Computed values

the intermediate in the aqueous cleavage of the Ga-O bond of Ga(OH)2(H2O)-OZn(OH)(H2O)2 (a cluster model of an oxide of In, Ga, Zn or Sn, such as IGZO or ITO) by HF (3 further explicit waters, etchant at 1 mol/L, a path on which the metal first binds the new group; at this point: with the bond whole and a new group other than water on the metal) was studied in ωB97M-V/SMD//B3LYP-D4, where its Ga-O Wiberg bond order (bond to the leaving group) equals 0.52, its intrinsic atomic orbital charge on the central Ga equals 1.29 e and its Ga-F Wiberg bond order (new bond) equals 0.37. Within ωB97M-V/SMD//B3LYP-D4, the second TS in the Ga-O bond-breaking reaction of the Ga2O3 model cluster GaCl2(H2O)-OGa(OH)2(H2O) with HF2⁻(aq) (3 further explicit waters, etchant at 1 mol/L, a path on which the metal first binds the new group; at this point: Ga-F forms and H transfer) is found to have a Ga-O Wiberg bond order (bond to the leaving group) of 0.52, an intrinsic atomic orbital charge on the central Ga of 1.08 e, an intrinsic atomic orbital charge on the leaving O of -0.83 e and a Ga-F Wiberg bond order (forming bond) of 0.16.